Simulation summary

With r2SCAN+rVV10, we obtain for the reaction Hf(NMe2)4 → Hf(NMe2)3* + NMe2* (Hf(NMe2)4 = tetrakis(dimethylamido)hafnium) at a full inhibitor layer of 3-hexyne (bound by hexyne → C6H9* + ½ H2; 3.4 per nm²), less one molecule per cell, on clean tungsten (110) surface (1.48 nm² cell) a Bader charge of the reacting W atom at the transition state of -0.02 e, a Bader charge of the reacting Hf atom at the transition state of 2.33 e and a Bader charge of the reacting N atom at the transition state of -1.18 e.